DFT results

Compound	Space group	Case	Functional	Remark	Result
Ag₁₇Al₄PdZn₂	No. 107	-	SCAN+rVV10	-	density of states within about 0.4 eV of the Fermi level 0.300 states/eV per atom
Al₆Mn	No. 63	-	WC	-	density of states within about 0.4 eV of the Fermi level 0.338 states/eV per atom
In₂ScZn	No. 123	neutral boron in an interstitial position (Bᵢ), 32-atom cell	GAM	-	density of states within about 0.4 eV of the Fermi level 0.379 states/eV per atom
CaPdSn	No. 157	-	hybrid DFT (HSE06)	-	density of states within about 0.4 eV of the Fermi level 0.366 states/eV per atom
CaMg₂Zn₉	No. 12	-	hybrid DFT (HSE06)	-	density of states within about 0.4 eV of the Fermi level 0.253 states/eV per atom
Ti2MnIr2NiAl2	P-4m2	Ru substituting for Ir (site 1 of 2), 1 in 8	mBEEF	-	density of states within about 0.4 eV of the Fermi level 0.431 states/eV per atom
OTi₆	No. 163	selenium substitutional on oxygen (Se_O), 1 in 6	r2SCAN+D3(BJ)	-	density of states within about 0.4 eV of the Fermi level 0.759 states/eV per atom
BaNi2Cu3	Cmcm	Pd substituting for Ni, 1 in 8	DFT (r2SCAN)	-	density of states within about 0.4 eV of the Fermi level 0.676 states/eV per atom
Au₂Ba₆PtZn	No. 146	neutral gold vacancy (V_Au) (next to 6 Ba and 1 Pt), 30-atom cell	AM05	-	density of states within about 0.4 eV of the Fermi level 0.856 states/eV per atom
NZr₄	No. 221	-	DFT-PBEsol	-	density of states within about 0.4 eV of the Fermi level 0.841 states/eV per atom
IrRu₃	No. 187	gold substitutional on ruthenium (Au_Ru) (next to 3 Ir and 9 Ru), 1 in 27	hybrid DFT (HSE06)	-	density of states within about 0.4 eV of the Fermi level 0.633 states/eV per atom
HfPRh	No. 157	-	HSE03	-	density of states within about 0.4 eV of the Fermi level 0.356 states/eV per atom
NbSe₄Y	No. 15	-	DFT (LDA)	-	density of states within about 0.4 eV of the Fermi level 0.140 states/eV per atom
CuFeNiPd₈	No. 8	-	HSE12s	doubtful: the cells may be in different spin or electronic states, so their differences needn't come from the stated change	density of states within about 0.4 eV of the Fermi level 0.353 states/eV per atom; spin polarisation near the Fermi level -46.78 %; largest spin moment on one atom 3.732 μB
NiP₄Pd₇Y₂	No. 12	far pair	r2SCAN+SOC	-	density of states within about 0.4 eV of the Fermi level 0.396 states/eV per atom
Ag12Zn3Ga	P4/mmm	-	DFT-PBEsol	-	density of states within about 0.4 eV of the Fermi level 0.282 states/eV per atom